DFT results

crystal, system, method, remark, result
anatase TiO₂, "N_O defect, net spin 2 μB at charge +3 and 1 μB at charge +2, in a metastable form at charge +2", DD-r²SCAN, one charge is never the lowest (negative U); the host also self-traps holes; such values missed their lab check, "vertical luminescence energy for valence-band hole capture, initial defect charge +2 0.88 eV; vertical absorption energy for exciting a valence band electron to the defect at charge +3 3.75 eV"
monoclinic HfO₂, "Liᵢ–Ti_Hf center, net spin 1 μB at charge 0 and 2 μB at charge -1", DD-r²SCAN, the host also self-traps holes; such values missed their lab check, "vertical luminescence energy for valence-band hole capture, initial defect charge -1 4.28 eV; vertical absorption energy for exciting a valence band electron to the defect at charge 0 6.21 eV"